* ordered ZnTe$_{0.25}$Se$_{0.75}$ (space group P$\bar{4}$3m), Se on the Zn site (SeZn): r²SCAN+rVV10 with HSE06 band edges (remark: further charges may be stable) unpaired electron number in the q = +2 state 0.00, unpaired electron number in the q = +1 state 1, unpaired electron number in the q = 0 state 0.00, unpaired electron number in the q = -2 state 0.00
* inverse spinel zinc orthostannate (space group P4$_{1}$22), Zn vacancy (VZn), on the 4a site, fractional coordinates 0, 0.22, 0: HSE06 ZPL of the conduction-band-to-defect transition (initial charge state -1) 2.09 eV, lattice relaxation energy for electron capture by the -1 charge state 1.16 eV, average vibrational quantum for electron capture by a centre of charge -1 48 meV, lower bound on the Huang–Rhys factor S for electron capture in charge state -1 24.3, configuration-coordinate crossing-point barrier for electron capture by the -1 charge state 0.18 eV, free-to-bound emission peak (radiative electron capture, initial q = -1) 0.93 eV